r2SCAN-D4//ωB97X-D3(BJ) run on V(SH)⁻ + SH channel of dissociative attachment to V(SH)2 in the gas phase (remark: not checked against measurements) finished: thermochemical threshold energy at 0 K = 2.62 eV
transition-state theory with Eckart tunneling on PW6B95-D3(BJ)//ωB97X-D3(BJ) run on gas-phase reaction MoH2Cp2 + Si(OH)(OSiH3)3 → MoH(OSi(OSiH3)3)Cp2 + H2, second reactant: a molecular model of a lone silanol; surface modeled: silica (remark: not checked against measurements) finished: log10 of the rate constant in cm³ molecule⁻¹ s⁻¹ (100 °C, high-pressure limit) = -35.9, log10 of the rate constant in cm³ molecule⁻¹ s⁻¹ (200 °C, high-pressure limit) = -31.8, log10 of the rate constant in cm³ molecule⁻¹ s⁻¹ (300 °C, high-pressure limit) = -29.0, log10 of the rate constant in cm³ molecule⁻¹ s⁻¹ (400 °C, high-pressure limit) = -27.1